- ZrWN₂(11-20) surface (P-6m2, no. 187), film thickness 3.7 Å: r2SCAN WF 2.94 eV